Within r²SCAN, the W-N pair (W on Ru's site and interstitial N) in Ru (P63/mmc) (96-site supercell, 2.02 Å apart, sharing 4 host neighbours, N beside 5 Ru) is found to have a relaxation volume difference ΔΩ_rel (pair minus sum of isolated defects) of -0.2 Å^3, a maximum displacement d_max of the host atoms of 0.14 Å, a W Bader charge of 1.05 e, a shortest W-Ru interatomic distance of 2.59 Å, an off-center displacement of W of 0.12 Å and a N Bader charge of -1.19 e.

The substitutional-interstitial Co-O pair (Co on the Cu site) in Cu (copper) (#225) (108-site cell, d_pair = 1.91 Å, 4 host neighbors in common, CN(O–Cu) = 5) was studied in r²SCAN, where its relaxation volume difference ΔΩ_rel (pair minus sum of isolated defects) equals -0.7 Å^3, its maximum displacement d_max of the host atoms equals 0.18 Å, its Co Bader charge equals 0.35 e, its shortest Co-Cu interatomic distance equals 2.46 Å, its off-center displacement of Co equals 0.15 Å and its O Bader charge equals -1.14 e.

Within r²SCAN, the C-N pair (interstitial C and interstitial N) in Mo (Im-3m) (108-site supercell, 2.51 Å apart, sharing 1 host neighbour, C beside 6 Mo, N beside 4 Mo) is found to have a relaxation volume difference ΔΩ_rel (pair minus sum of isolated defects) of 0.0 Å^3, a maximum displacement d_max of the host atoms of 0.50 Å, a C Bader charge of -1.43 e, a shortest C-Mo interatomic distance of 1.93 Å, a N Bader charge of -1.46 e and a shortest N-Mo interatomic distance of 1.91 Å.